{"formula": "FrRb3I4", "sg": "Cmmm", "xc": "r2SCAN+D3(BJ)-ATM", "formation energy [eV/atom]": -1.90}
{"formula": "TaAl2Cu", "sg": "P4/mmm", "xc": "DFT-HSE06", "remark": "doubtful: it includes the strain energy of another functional's geometry", "formation energy [eV/atom]": -0.30}
{"formula": "TaNb2Ag6In3", "sg": "Cmmm", "xc": "DFT-PBEsol", "formation energy [eV/atom]": 0.15}
{"formula": "Ga2Al2AsN3", "sg": "P3m1", "xc": "DFT-HSE06", "remark": "doubtful: it includes the strain energy of another functional's geometry", "formation energy [eV/atom]": -0.73}
{"formula": "K2AgAuTe2", "sg": "P-6m2", "xc": "MACE-MPA-0 (machine-learned potential)", "formation energy [eV/atom]": -0.69}
{"formula": "PtAg2Cu", "sg": "Cmmm", "xc": "MS-PBEl", "formation energy [eV/atom]": 0.05}
{"formula": "ZnScS2", "sg": "R-3m", "xc": "AM05", "formation energy [eV/atom]": -1.10}
{"formula": "HgZn4SeTe4", "sg": "Cm", "xc": "PBEsol+D3(BJ)", "remark": "doubtful: it includes the strain energy of another functional's geometry", "formation energy [eV/atom]": -0.29}
{"formula": "MgAgS2O6", "sg": "C2/m", "xc": "DFT-HSE06", "formation energy [eV/atom]": -1.32}
{"formula": "Cu2ZnSiO4", "sg": "C2/m", "xc": "DFT-r2SCAN", "formation energy [eV/atom]": -1.61}
{"formula": "MgTi2C", "sg": "R3m", "xc": "MACE-MPA-0 (machine-learned potential)", "formation energy [eV/atom]": -0.50}
{"formula": "TiCu2Sn", "sg": "P4/mmm", "xc": "SevenNet-l3i5 (machine-learned potential)", "formation energy [eV/atom]": -0.06}
{"formula": "Rb2CrF4", "sg": "I4/mmm", "xc": "DFT-PBEsol", "formation energy [eV/atom]": -2.52}
{"formula": "SrSnSSe", "sg": "Pmm2", "xc": "DFT-PBEsol", "formation energy [eV/atom]": -1.27}
{"formula": "GaAl3SbAs3", "sg": "Pmm2", "xc": "PET-MAD-S 1.6 (machine-learned potential)", "formation energy [eV/atom]": -0.48}
{"formula": "BaSr2CaS4", "sg": "P2/m", "xc": "r2SCAN+D3(BJ)-ATM", "formation energy [eV/atom]": -2.50}
{"formula": "AgCuSc2S4", "sg": "I-42m", "xc": "DFT-HSE06", "formation energy [eV/atom]": -1.33}
{"formula": "TiNbSb", "sg": "I4mm", "xc": "MACE-MPA-0 (machine-learned potential)", "formation energy [eV/atom]": -0.32}
{"formula": "BiAs2PS6", "sg": "Pm", "xc": "rVV10", "formation energy [eV/atom]": -0.25}
{"formula": "W2IrRh", "sg": "Cmmm", "xc": "BEEF-vdW", "remark": "doubtful: it includes the strain energy of another functional's geometry", "formation energy [eV/atom]": -0.20}
{"formula": "gadolinium nickelate", "sg": "R-3c", "xc": "DFT-PBEsol", "formation energy [eV/atom]": -2.25}
{"formula": "NbTe", "sg": "P-6m2", "xc": "DFT-PBEsol", "formation energy [eV/atom]": -0.21}
{"formula": "SrPdAu4", "sg": "P-6m2", "xc": "PET-OMat-S (machine-learned potential)", "formation energy [eV/atom]": -0.52}
{"formula": "NiAg8", "sg": "I4/mmm", "xc": "DFT-r2SCAN", "formation energy [eV/atom]": 0.10}